{"formula": "RuNiCo4", "sg": "C2/m", "xc": "BEEF-vdW", "remark": "doubtful: it includes the strain energy of another functional's geometry", "formation energy [eV per atom]": 0.39}
{"formula": "C2H4N2Te2", "sg": "P21/c", "xc": "DFT (r2SCAN)", "remark": "doubtful: it includes the strain energy of another functional's geometry", "formation energy [eV per atom]": 0.23}
{"formula": "Sn3Se5Te", "sg": "R3", "xc": "r2SCAN+rVV10", "remark": "doubtful: it includes the strain energy of another functional's geometry", "formation energy [eV per atom]": -0.40}
{"formula": "BeCu2SiTe4", "sg": "I-42m", "xc": "DFT-PBEsol", "formation energy [eV per atom]": -0.11}
{"formula": "silver aluminum diselenide", "sg": "P42/m", "xc": "hybrid DFT (HSE06)", "formation energy [eV per atom]": -0.74}
{"formula": "PbLaFeSnO6", "sg": "Pc", "xc": "vdW-DF-cx", "remark": "not the ground state; doubtful: it includes the strain energy of another functional's geometry", "formation energy [eV per atom]": -2.13}
{"formula": "LuAu2Sn", "sg": "Fm-3m", "xc": "BEEF-vdW", "remark": "doubtful: it includes the strain energy of another functional's geometry", "formation energy [eV per atom]": -0.54}
{"formula": "NaBiCl6", "sg": "R-3m", "xc": "hybrid DFT (HSE06)", "formation energy [eV per atom]": -0.76}
{"formula": "TiNi6Si", "sg": "P4/mmm", "xc": "DFT-PBEsol", "formation energy [eV per atom]": -0.51}
{"formula": "Ca2MnSe3", "sg": "Cmcm", "case": "FM", "xc": "DFT-PBEsol", "formation energy [eV per atom]": -1.36}
{"formula": "GaSiP", "sg": "R3m", "xc": "SCAN", "formation energy [eV per atom]": -0.28}
{"formula": "Mo2Pd2GeSi", "sg": "Pmc21", "xc": "DFT-PBEsol", "formation energy [eV per atom]": -0.32}
{"formula": "Mo4GaGeC2", "sg": "P-6m2", "xc": "PET-MAD-S 1.6 (machine-learned potential)", "formation energy [eV per atom]": -0.13}
{"formula": "Sn4C2AsSe", "sg": "P-6m2", "xc": "DFT (r2SCAN)", "formation energy [eV per atom]": 0.63}
{"formula": "Y5NbZn6", "sg": "Immm", "xc": "r2SCAN+D3(BJ)", "remark": "doubtful: it includes the strain energy of another functional's geometry", "formation energy [eV per atom]": -0.28}
{"formula": "TaAg2Al5", "sg": "I4/mmm", "xc": "MS-PBEl", "formation energy [eV per atom]": -0.16}
{"formula": "CaCrF6", "sg": "R-3", "xc": "DFT (LDA)", "formation energy [eV per atom]": -3.34}
{"formula": "CsHBr2", "sg": "I4/mcm", "xc": "DFT (r2SCAN)", "formation energy [eV per atom]": -1.29}
{"formula": "Hf3TiRh4Si4", "sg": "Cm", "xc": "PET-OMAD-S (machine-learned potential)", "formation energy [eV per atom]": -1.10}
{"formula": "Pt7Pd2", "sg": "P-31m", "xc": "DFT (r2SCAN)", "formation energy [eV per atom]": -0.02}
{"formula": "Hf5Pt3", "sg": "P4/mmm", "xc": "DFT-PBEsol", "formation energy [eV per atom]": -0.81}
{"formula": "Lu2AlSi2", "sg": "Immm", "xc": "AM05", "remark": "doubtful: it includes the strain energy of another functional's geometry", "formation energy [eV per atom]": -0.77}
{"formula": "In3AlN2P2", "sg": "Cm", "xc": "optB88-vdW", "remark": "doubtful: it includes the strain energy of another functional's geometry", "formation energy [eV per atom]": -0.23}
{"formula": "La3Rh2ZnGa2", "sg": "Imm2", "xc": "hybrid DFT (HSE06)", "remark": "doubtful: it includes the strain energy of another functional's geometry", "formation energy [eV per atom]": -0.69}
{"formula": "gadolinium dicarbide", "sg": "C2/c", "xc": "DFT-PBEsol", "formation energy [eV per atom]": -0.21, "experiment": "GdC2 (I4/mmm): formation enthalpy -101.2 kJ/mol (298 K, solid-state galvanic cell)"}
{"formula": "RbKS", "sg": "Pnma", "xc": "SCAN", "formation energy [eV per atom]": -1.26}
{"formula": "LaBiTe", "sg": "P4/nmm", "xc": "vdW-DF-cx", "formation energy [eV per atom]": -1.27}
{"formula": "Fe2Co3Al", "sg": "C2/m", "xc": "DFT-PBEsol", "formation energy [eV per atom]": -0.16}
{"formula": "BaRhSi", "sg": "P213", "xc": "DFT-PBEsol", "formation energy [eV per atom]": -0.65}
{"formula": "CaSn2S3", "sg": "I4/mmm", "xc": "hybrid DFT (HSE06)", "formation energy [eV per atom]": -0.98}
{"formula": "lithium tetrathioantimonate", "sg": "I4/mmm", "xc": "SevenNet-l3i5 (machine-learned potential)", "formation energy [eV per atom]": -0.75}
{"formula": "C2N2O6S2", "sg": "C2/c", "xc": "rVV10", "formation energy [eV per atom]": -0.64}